Simulation summary

At the RPBE//r²SCAN+rVV10 level, the reaction AsH3(g) → AsH2* + H* (dissociative adsorption) at two neighbouring top atoms (bare Si and bare Si) on otherwise H-covered Si(111) (1.15 nm² cell) (remark: r2SCAN+rVV10 missed its lab check on barriers; a barrierless path may exist) shows an activation energy with respect to the adsorbed reactant of 0.02 eV, an energy of the transition state above the separated reactants of -0.31 eV and a reverse activation barrier E<sub>a</sub>(rev) of 1.95 eV.
At the PBEsol on r²SCAN geometries level, Pd dissolved in scandium trialuminide (No. 221) (rich limits set by the pure elements or spontaneous vacancies, ignoring other compounds) (remark: the same calculation in r2SCAN missed its lab check) shows a Q (V_Al mechanism, equilibrium, Al-rich, from the most stable site) of 3.06 eV and an equilibrium activation energy Q for diffusion via Al vacancies in the Sc-rich limit, measured from its lowest-energy site of 2.43 eV.
According to PW6B95-D3(BJ)//ωB97X-D3(BJ), the gas-phase reaction NH3 + Si(OH)(OSiH3)3 → H2O + Si(NH2)(OSiH3)3 (second reactant: a molecular model of a lone silanol; surface modeled: silica) (remark: not checked against measurements) has an activation enthalpy ΔH‡ at 298 K for the singlet pathway from isolated reactants of 121.9 kJ mol⁻¹.
According to DFT-r2SCAN, V_O defect in amorphous In-Ga-Zn oxide, In/Ga/Zn = 3/1/1 (168-atom sample no. 7) (remark: a learned potential made the glass; not checked against measurements; corrected for the glass's own relaxation) has a percolation threshold energy for long-range hopping above the most stable site, charge state +2 of 0.83 eV.